Pb1 Se2 Te1 Zn2 in P3m1
functional: LDA
hole mass (harmonic mean over directions): 0.454 m_e

Ag1 Pd7 in Fm-3m
functional: PET-OMAD-S (machine-learned potential)
bulk modulus: 186 GPa

N3 Nb1 Sr2 in C2/c, under biaxial strain of +2% in the (001) plane, other dimensions fixed
functional: r2SCAN
remark: doubtful
hole mass (harmonic mean over directions): 2.904 m_e

Ag1 Au5 Bi2 Ga2 in P3m1
functional: PBEsol
energy of formation: -0.01 eV/atom

Hf1 O2 in P42/nmc
functional: PBEsol
mean electron mass: 0.84 m_e

Au1 Cd2 Co2 Rh1 Ta2 in P-4m2, (110)-plane biaxial strain: +3%
functional: PET-OMat-S (machine-learned potential)
volume: 16.5 Å³/atom

Bi1 Pb1 Te3 in P21/m
functional: HSE06
density of states within about 0.2 eV of the Fermi level: 0.321 states/eV per atom

Hg8 S6 Se1 Te1 in Pm
functional: Stillinger-Weber (force field)
lowest optical phonon at the zone centre (negative if imaginary): 33.08 cm⁻¹

Bi1 Sb1 U1 in P4/nmm, (001)-plane biaxial strain: +1.2%
functional: HISS
net moment: 0.00 μB/atom

Cd1 O4 Zn3 in P-4m2
functional: HSE06
mean electron mass: 0.22 m_e

Hf1 O4 Sn1 in Cmmm
functional: HSE06
volume: 12.2 Å³/atom

Ag1 Al1 F6 in R-3
functional: PBEsol
remark: doubtful: a missing or small moment may come from starting with too little spin, or none
calculated band gap: 0.00 eV

Fr3 H1 I2 in P-3m1
functional: r2SCAN
bulk modulus: 8 GPa

CsCl-type FeSi, under uniaxial strain of -0.5% in the [001] direction
functional: r2SCAN
remark: doubtful
mean Fermi velocity: 1.514 10⁵ m/s

Ca2 Nb1 O4 in I4/mmm
functional: SevenNet-0 (machine-learned potential)
lowest optical phonon at the zone centre (negative if imaginary): -88.28 cm⁻¹

MoPt2S6 in C2/m, on the lattice of MoPt2Se6
functional: HSE06
net moment: 0.22 μB/atom